Simulation summary

half-Heusler RhSnTa was studied in GW (G₀W₀@r2SCAN), where its calculated VBM–CBM gap equals 1.36 eV. Within PBEsol, GaHf₄N₂Sn in P6̄m2, #187 is found to have a calculated VBM–CBM gap of 0.00 eV. Within HSE06, NiZr₃ in P4/mmm, #123 is found to have a calculated VBM–CBM gap of 0.00 eV. Within HSE06, HfMgRhRu in F4̄3m, #216 is found to have a calculated VBM–CBM gap of 0.00 eV. Within mBJ, Cl₂F₂InNa in P4/mmm, #123 is found to have a calculated VBM–CBM gap of 5.80 eV. Within BEEF-vdW, gamma-CuTi-type AgTi (+0.8% [110] uniaxial strain) is found to have a calculated VBM–CBM gap of 0.00 eV. GaAl2B2Sb5 in Imm2 was studied in LDA (remark: doubtful: the gap is so narrow that the bands may be crossed or inverted), where its calculated VBM–CBM gap equals 0.05 eV. cadmium germanium nitride in I4̄2d, #122 (-0.8% biaxial strain parallel to (001)) was studied in r²SCAN, where its calculated VBM–CBM gap equals 1.24 eV.